First-principles data

Formula	Space group	Functional	Result
Ni2ZnSi	Fm-3m	r2SCAN	Drude plasma energy ħΩ_p 7.39 eV; root-mean-square Fermi velocity 7.57 ×10⁵ m/s; product of electrical resistivity ρ and carrier mean free path λ 6.90 ×10⁻¹⁶ Ω m²
Ga8Au3Sr3	C2/m, No. 12	r2SCAN	Drude plasma energy ħΩ_p 3.65 eV; root-mean-square Fermi velocity 5.94 ×10⁵ m/s; product of electrical resistivity ρ and carrier mean free path λ 23.2 ×10⁻¹⁶ Ω m²; plasma frequency along the direction where it is lowest 3.09 eV; maximum Drude plasma frequency 4.49 eV; figure of merit ρλ along the optimal transport axis 15.4 ×10⁻¹⁶ Ω m²